{"compound": "clean Si(001)-2×1", "system": "reaction Ge2H6(g) → Ge2H5* + H* (dissociative adsorption; Ge2H5 goes to the Ge atom and H to the Si atom) at the two atoms of one dimer (bare Si and bare Ge), 2.36 nm² cell", "method": "transition-state theory on RPBE//r2SCAN+rVV10", "remark": "r2SCAN+rVV10 missed its lab check on barriers; a barrierless path may exist", "log10 of the rate of crossing the barrier in s⁻¹ (from the gas at 1 Torr, per free site, 400 °C)": -1.8, "log10 of the rate of crossing the barrier in s⁻¹ (from the gas at 1 Torr, per free site, 600 °C)": -1.0, "log10 of the rate of crossing the barrier in s⁻¹ (from the gas at 1 Torr, per free site, 800 °C)": -0.5, "log10 of the rate of crossing the barrier in s⁻¹ (from the gas at 1 Torr, per free site, 1000 °C)": -0.1}
{"compound": "α-cristobalite SiO2(101) surface with a coverage of 4.9 F/nm²", "system": "etch step (*O)SiF3 + COF2(g) → *OCOF + SiF4(g) (COF2 breaking the last Si-O back bond; once the site has reacted with 2 HF), supercell cross-section 1.63 nm²", "method": "transition-state theory on HSE06-D3(BJ)//r2SCAN+rVV10", "remark": "r2SCAN+rVV10 missed its lab check on barriers", "log10 of the rate of crossing the barrier in s⁻¹ (from the gas at 1 Torr, per free site, 25 °C)": -32.3, "log10 of the rate of crossing the barrier in s⁻¹ (from the gas at 1 Torr, per free site, 250 °C)": -18.7, "log10 of the rate of crossing the barrier in s⁻¹ (from the gas at 1 Torr, per free site, 600 °C)": -11.2, "log10 of the rate constant of crossing the barrier in s⁻¹ (from the adsorbed state, 25 °C)": -26.9, "log10 of the rate constant of crossing the barrier in s⁻¹ (from the adsorbed state, 250 °C)": -11.1, "log10 of the rate constant of crossing the barrier in s⁻¹ (from the adsorbed state, 600 °C)": -2.7}
{"compound": "Cl-terminated Si(111)", "system": "reaction GeCl2(g) + Cl* → GeCl3* (insertion in a surface bond) at a surface Si atom, slab area 1.15 nm² per cell", "method": "transition-state theory on HSE06-D3(BJ)//r2SCAN+rVV10 with a CCSD(T) cluster correction", "remark": "not checked against measurements", "log10 of the rate of crossing the barrier in s⁻¹ (from the gas at 1 Torr, per free site, 400 °C)": -10.0, "log10 of the rate of crossing the barrier in s⁻¹ (from the gas at 1 Torr, per free site, 600 °C)": -7.5, "log10 of the rate of crossing the barrier in s⁻¹ (from the gas at 1 Torr, per free site, 800 °C)": -5.9, "log10 of the rate of crossing the barrier in s⁻¹ (from the gas at 1 Torr, per free site, 1000 °C)": -4.8, "log10 of the rate constant of crossing the barrier in s⁻¹ (from the adsorbed state, 400 °C)": -1.5, "log10 of the rate constant of crossing the barrier in s⁻¹ (from the adsorbed state, 600 °C)": 1.4}
{"compound": "Cl-terminated Ge(100)-(2×1) (one Cl per dimer atom)", "system": "etch step (*Ge)2(*GeCl)GeCl + H2O(g) → (*Ge)2GeCl(OH) + *GeHCl (H2O breaking the Ge-Ge dimer bond), supercell cross-section 1.28 nm²", "method": "transition-state theory on rev-vdW-DF2//r2SCAN+rVV10", "remark": "r2SCAN+rVV10 missed its lab check on barriers", "log10 of the rate of crossing the barrier in s⁻¹ (from the gas at 1 Torr, per free site, 25 °C)": -11.3, "log10 of the rate of crossing the barrier in s⁻¹ (from the gas at 1 Torr, per free site, 250 °C)": -5.7, "log10 of the rate of crossing the barrier in s⁻¹ (from the gas at 1 Torr, per free site, 600 °C)": -2.6, "log10 of the rate constant of crossing the barrier in s⁻¹ (from the adsorbed state, 25 °C)": -6.3, "log10 of the rate constant of crossing the barrier in s⁻¹ (from the adsorbed state, 250 °C)": 1.4, "log10 of the rate constant of crossing the barrier in s⁻¹ (from the adsorbed state, 600 °C)": 5.5}